With RPBE, we obtain for a lone Rh ad-atom on Ni(100) (remark: the same calculation in r2SCAN+rVV10 missed its lab check on barriers) an E$_{a}$ for hopping along the fast-diffusion direction of 0.835 eV and an energy barrier for the exchange mechanism with a surface atom of 1.037 eV.
Calculations on an O atom (bonded to 3 In and 1 Zn; 2.60 Å from the defect) at interstitial H (charge +1; as a hydroxyl; nearest metals Ga at 2.5 Å, Zn at 2.6 Å, In at 3.0 Å, Zn at 3.0 Å and Zn at 3.1 Å) in a-InGaZnO (In:Ga:Zn = 1:3:6) with r²SCAN (remark: not checked against measurements; a learned potential made the glass; without the cell's charged background, about 0.2 eV higher per unit of positive charge; with the core hole its sign may differ) yield an initial-state O 1s core-level binding energy shift relative to the O average in the defect-free film of 0.06 eV and an initial-state oxygen 1s core-electron binding energy minus that of the same atom without the defect of 0.22 eV.